Simulation summary

Y3Lu3WO12 (space group R3, rhombohedral)
functional: BLYP
remark: doubtful: it includes the strain energy of another functional's geometry
energy of mixing from Y6WO12 and Lu6WO12 in the R-3 structure: 0.657 meV/atom